Simulation summary

freestanding Hf$_{0.5}$Zr$_{0.5}$O$_{2}$ membrane with (101) faces and 6 cation layers, derived from the tetragonal P42/nmc polymorph, indexed on a 3.6 × 3.6 × 5.2 Å cell, Hf and Zr in alternate planes, bare, doped with 1 Ce for Hf per 45 Å² cell, dopants in the middle layers | r²SCAN+rVV10 (remark: not checked against measurements) | average effective coordination number of Ce: 7.8 | mean Ce bond distance: 2.307 Å | average Bader effective charge of Ce: 2.40 e | mean change of the bond vectors well away from the dopants: 0.06 Å